We ran DFT-PBEsol on Ti₂Pd₂GeSi [No. 160] (+2.4% biaxial strain in the (0001) plane) (remark: without LO-TO splitting) and found that its highest phonon wavenumber at q = 0 (without LO–TO splitting) is 317 cm⁻¹.
When strontium metavanadate [No. 12] is calculated with DFT-PBEsol (remark: without LO-TO splitting), the highest phonon wavenumber at q = 0 (without LO–TO splitting) is 994 cm⁻¹.
We ran DFT-r2SCAN on MoSi2-type Ti₂Pd [No. 139] (-0.75% biaxial strain in the (110) plane) (remark: without LO-TO splitting) and found that its highest phonon wavenumber at q = 0 (without LO–TO splitting) is 323 cm⁻¹.
When Ti₂Ir₃Al [No. 123] is calculated with HISS (remark: without LO-TO splitting), the highest phonon wavenumber at q = 0 (without LO–TO splitting) is 403 cm⁻¹.
When Zr2SnS5Se [P3m1] is calculated with r2SCAN+D3(BJ) (remark: without LO-TO splitting), the highest phonon wavenumber at q = 0 (without LO–TO splitting) is 355 cm⁻¹.
We ran DFT-r2SCAN on MgCdZnS₃ [No. 160] (+1% uniaxial strain along [11-20]) (remark: without LO-TO splitting) and found that its highest phonon wavenumber at q = 0 (without LO–TO splitting) is 363 cm⁻¹.
When CaMnTe₂O₈ [No. 12] is calculated with DFT-PBEsol (remark: doubtful: the cells may differ in a second way, such as a distortion that only some of them made, so their differences needn't come from the stated change; without LO-TO splitting), the highest phonon wavenumber at q = 0 (without LO–TO splitting) is 801 cm⁻¹.
When ScCo₂Hf [No. 225] is calculated with PET-OMat-S (machine-learned potential) (remark: without LO-TO splitting), the highest phonon wavenumber at q = 0 (without LO–TO splitting) is 247 cm⁻¹.
We ran DFT-HSE06 on InAlTe2 [C2/m] (remark: without LO-TO splitting) and found that its highest phonon wavenumber at q = 0 (without LO–TO splitting) is 359 cm⁻¹.
When ZnCdHg₂Te₄ [No. 111] is calculated with PET-OMAD-S+D3(BJ) (machine-learned potential) (remark: without LO-TO splitting), the highest phonon wavenumber at q = 0 (without LO–TO splitting) is 181 cm⁻¹.
When AgCuSn₂ [No. 123] is calculated with WC (remark: without LO-TO splitting), the highest phonon wavenumber at q = 0 (without LO–TO splitting) is 135 cm⁻¹.
When A15 Nb₃Rh (-1% uniaxial strain along [110]) is calculated with DFT-PBEsol (remark: without LO-TO splitting), the highest phonon wavenumber at q = 0 (without LO–TO splitting) is 282 cm⁻¹.